Nb3Co (Pm-3n), neutral Nb-on-Co antisite, 32-atom cell by HSE06 => density of states within about 0.4 eV of the Fermi energy 0.608 states/eV per atom
ordered Hf0.6Ti0.4S2, Cl-for-S substitution (site 3 of 5) in a sheet, site fraction 1/20 by r²SCAN => lattice parameter along the a axis 3.572 Å, lattice constant b 15.54 Å, thickness t measured between outermost atomic centres 2.982 Å, mean distance between the dopant and its 3 nearest neighbours 2.589 Å, ΔA_atom/A_atom 0.172 %
MoAgLiO4 (I-4), (100) surface plane, film thickness 12.6 Å by HSE06 => mean nearest-neighbour (NN) spacing 1.857 Å, distance between the top and bottom atomic planes of the slab 12.65 Å, minimum distance between any two atoms 1.735 Å
CuRb3Cs2Sb2 (R3m) by TPSS (remark: doubtful: it includes the strain energy of another functional's geometry) => ΔH_f -0.34 eV atom⁻¹
Hf2CSb (P63/mmc), (11-20) surface plane, film thickness 5.1 Å by rev-vdW-DF2 (remark: doubtful: it includes the strain energy of another functional's geometry) => surface energy γ 2.00 J/m^2
Cr3Hf3AsP2 (P-62m) by r²SCAN => D_calc 10.49 g cm⁻³, mean nearest-neighbour (NN) spacing 2.513 Å, lattice parameter along the a axis 6.654 Å, cell parameter along the c axis 3.420 Å, average bond length from P to its 6 closest atoms 2.576 Å, average bond length from As to its 6 closest atoms 2.419 Å
LaPd6Cu6 (C2/m) by N12 => density of states within about 0.4 eV of the Fermi energy 0.314 states/eV per atom
Cs3H2F (I4/mmm), (110) surface, 9.2 Å film by PBEsol => surface energy γ 0.11 J/m^2
Cu7Ag2 (P-31m) by r²SCAN => density of states within about 0.2 eV of the Fermi energy 0.270 states/eV per atom
InAlS2Se (Cmc21), sheet, 1 layer by HSE06+D3 => mean nearest-neighbour (NN) spacing 2.332 Å, thickness t measured between outermost atomic centres 7.394 Å, lattice parameter along the a axis 3.833 Å, lattice constant b 6.184 Å
SrAgCu (I-4m2), (100) surface, 4.3 Å film by HISS (remark: doubtful: it includes the strain energy of another functional's geometry) => surface energy γ 0.72 J/m^2
MnP-type PtSi, (110) surface plane, film thickness 7.6 Å by GAM => work function φ 4.67 eV [measured: PtSi (Pnma): work function 4.97 eV]
W3PN2 (P-62c) by mBEEF => volume 11.5 Å³/atom
NbTa4Ti2 (P-1), (010) surface plane, film thickness 12.2 Å by r²SCAN => density of states within about 0.2 eV of the Fermi energy 1.312 states/eV per atom
Sc3AlTe6 (R-3) by CAM-B3LYP => computed energy band gap 3.13 eV
CuIrO4 (I41md), neutral Ir monovacancy, periodic cell with 24 atoms by optB86b-vdW+U => density of states within about 0.4 eV of the Fermi energy 0.590 states/eV per atom
Mn5Fe (Cmmm), (010) surface, 10.6 Å film by MEAM (force field) => surface energy γ 1.55 J/m^2
Sc6GeSe2S3 (C2/m), (010) surface plane, film thickness 11.2 Å by HSEsol => work function φ 3.03 eV
MnCoGe (P63/mmc), (10-10) surface, 3.5 Å film by PBEsol+SOC => density of states within about 0.2 eV of the Fermi energy 1.053 states/eV per atom, highest spin magnetic moment among all atomic sites 2.907 μ_B, magnitude of the largest atomic orbital magnetic moment 0.062 μ_B
Ru5CrSi4 (P4/mmm), (101) surface plane, film thickness 8.5 Å by r²SCAN (remark: not the ground state; doubtful) => mean nearest-neighbour (NN) spacing 2.419 Å, distance between the top and bottom atomic planes of the slab 7.753 Å, minimum distance between any two atoms 2.346 Å
CuLaBaS3 (Pnma), Zn-for-Cu substitution, site fraction 1/8 by HSE06 => computed maximum gap around the Fermi energy 1.876 eV, computed energy of the lowest unoccupied state relative to the highest occupied state 0.000 eV
GeBi4STe6 (P-3m1), Sb-for-Bi substitution (next to 6 Te), site fraction 1/12 by rVV10 => substitution energy E_sub 0.24 eV
IrSc2Mg, thin film exposing the (110) face, thickness ≈ 9 Å, indices referred to the ordered cell, Rh substituted for the outermost Ir by r²SCAN => work function φ 3.65 eV
IrBiTe (P213) by MS2 (remark: doubtful: it includes the strain energy of another functional's geometry) => ΔH_f -0.26 eV atom⁻¹
AlAu14Mg (P4/mmm), neutral antisite Mg on the Au sublattice (site 4 of 5), 32-atom simulation cell, with respect to the elemental phases by r²SCAN => E_f -1.02 eV
Mn2VPO7 (Cm), Zn substituting for Mn, 1 in 8 by r2SCAN+rVV10 => net spin magnetic moment per cell 35 μ_B, highest spin magnetic moment among all atomic sites 4.193 μ_B
SnCo3Ge2 (P6/mmm) by r²SCAN => density of states within about 0.4 eV of the Fermi energy 0.427 states/eV per atom
Zn4Ni2Y (I4/mmm), (101) surface plane, film thickness 11.7 Å by HISS => work function φ 4.57 eV
Ba2Ti2O5 (P4/mmm) by HSEsol => computed energy band gap 0.00 eV
AlLaCa2N (P2/m), Fe-for-Al substitution, site fraction 1/6 by r²SCAN => density of states within about 0.4 eV of the Fermi energy 0.644 states/eV per atom, spin polarization near the Fermi level -5.87 %, highest spin magnetic moment among all atomic sites 2.834 μ_B
Ag, In on a lattice site, site fraction 1/27 by vdW-DF3-opt1 (remark: doubtful: it includes the strain energy of another functional's geometry) => substitution energy E_sub -0.15 eV
CoHfSi (Pnma), (010) surface plane, film thickness 9.5 Å by HSE06 => computed energy band gap 0.00 eV